Mo2TiSe3Te3 in Cm was studied in PET-MAD-S 1.6 (machine-learned potential) (remark: doubtful: it includes the strain energy of another functional's geometry), where its ΔE_f equals -0.6 eV per atom.
Within SevenNet-0 (machine-learned potential), Mo2ReS4Se2 in P3m1 (remark: doubtful: it includes the strain energy of another functional's geometry) is found to have a ΔE_f of -0.6 eV per atom.
Within r2SCAN+D3(BJ), Li2TeF6 in P-31m (P-31m ordering, 33% unlike pairs) (remark: doubtful: it includes the strain energy of another functional's geometry) is found to have a ΔE_f of -2.2 eV per atom.
Within SG4, BaSrCdLaTe4 in Imma (Imma ordering, 100% unlike pairs) (remark: doubtful: it includes the strain energy of another functional's geometry) is found to have a ΔE_f of -1.2 eV per atom.